DFT results

Sn2Cd2Se3Te (space group C2/m) by PET-MAD-S 1.6+D3(BJ) (machine-learned potential) (remark: without LO-TO splitting) => highest zone-center phonon frequency 150 cm-1
yttrium oxytelluride (space group I4/mmm, tetragonal), (110)-plane biaxial strain: +2% by DFT (PBEsol) (remark: without LO-TO splitting) => highest zone-center phonon frequency 521 cm-1
InB5P3Sb3 (space group P3m1, trigonal) by PET-OMat-S (machine-learned potential) (remark: without LO-TO splitting) => highest zone-center phonon frequency 762 cm-1
V2FeNi5 (space group Cmmm, orthorhombic) by MACE-MPA-0 (machine-learned potential) (remark: without LO-TO splitting) => highest zone-center phonon frequency 283 cm-1
GaAl3P2Sb2 (space group Amm2, orthorhombic) by r²SCAN+D3(BJ) (remark: without LO-TO splitting) => highest zone-center phonon frequency 399 cm-1
HfTiPtS6 (space group Cm, monoclinic) by rVV10 (remark: without LO-TO splitting) => highest zone-center phonon frequency 344 cm-1
YGa3 (space group Pm-3m), -1% biaxial strain in the (001) plane by DFT (r2SCAN) (remark: without LO-TO splitting) => highest zone-center phonon frequency 218 cm-1
BaPbHf2O6 (space group Pmm2) by SevenNet-l3i5 (machine-learned potential) (remark: without LO-TO splitting) => highest zone-center phonon frequency 687 cm-1
Pb7Se6Te (space group R3m) by MACE-MPA-0 (machine-learned potential) (remark: without LO-TO splitting) => highest zone-center phonon frequency 153 cm-1
CH7F5N6O2S (space group P-1), at 3 GPa by rVV10 (remark: without LO-TO splitting) => highest zone-center phonon frequency 3579 cm-1
La5Cd2Sn (space group I4/mcm, tetragonal) by DFT (PBEsol) (remark: without LO-TO splitting) => highest zone-center phonon frequency 140 cm-1
C15 PuNi2 (space group Fd-3m, cubic) by DFT-LDA (remark: without LO-TO splitting) => highest zone-center phonon frequency 321 cm-1
Sr3GeH2 (space group Cmcm) by PET-OMat-S (machine-learned potential) (remark: without LO-TO splitting) => highest zone-center phonon frequency 1011 cm-1
PbHgZnTe3 (space group I4mm) by PET-MAD-S 1.6 (machine-learned potential) (remark: without LO-TO splitting) => highest zone-center phonon frequency 139 cm-1
SrZn4Sn (space group F-43m, cubic) by DFT (PBEsol) (remark: without LO-TO splitting) => highest zone-center phonon frequency 172 cm-1
Pb3ZnTe4 (space group P-43m, cubic) by PET-OMat-S (machine-learned potential) (remark: without LO-TO splitting) => highest zone-center phonon frequency 123 cm-1